Computed values

monoclinic La2FeRhTe6 (P21/m, #11) was studied in r2SCAN+rVV10, where its energy relative to competing phases equals 81 meV atom⁻¹ and its DOS at E_F equals 0.33 per eV per atom.
Within r²SCAN, monoclinic ScZr3Fe3RuSn4 (Pm, #6) is found to have an energy relative to competing phases of 122 meV atom⁻¹ and a DOS at E_F of 0.40 per eV per atom.
trigonal SrMn2P2 (P-3m1, #164) was studied in r2SCAN+rVV10, where its energy relative to competing phases equals 24 meV atom⁻¹.
triclinic Tl4Sb4TeS7 (P1, #1) was studied in vdW-DF-cx, where its energy relative to competing phases equals 39 meV atom⁻¹.
Within r²SCAN, rhombohedral KBa3Sr4Ta2V6O24 (R-3m, #166) is found to have an energy relative to competing phases of 53 meV atom⁻¹.
monoclinic Na10Ni7Al12O36 (C2, #5) was studied in r²SCAN, where its energy relative to competing phases equals 38 meV atom⁻¹.
Within r²SCAN, Y2BeSi2 (Amm2) is found to have an energy relative to competing phases of 24 meV atom⁻¹ and a DOS at E_F of 0.31 per eV per atom.
Within r2SCAN+rVV10, monoclinic NaSrCd2GeBi (P21/m, #11) is found to have an energy relative to competing phases of 47 meV atom⁻¹ and a DOS at E_F of 0.01 per eV per atom.